Calculated properties

## cubic RuRhAgAl (F$\bar{4}$3m, cubic)
MACE-MPA-0 (machine-learned potential) results
shear modulus (Hill average): 50.59 GPa
Young's modulus (Hill average): 137.5 GPa
elastic constant C11: 214.6 GPa
elastic constant C12: 137.2 GPa
elastic constant C44: 60.47 GPa
Poisson's ratio (Hill average): 0.359

## L12 Au$_3$Ag
r²SCAN results
mean Fermi velocity: 10.42 10⁵ m/s
Drude plasma energy (mean over directions): 8.315 eV
resistivity times mean free path, ρλ (mean over directions): 9.505 10⁻¹⁶ Ω m²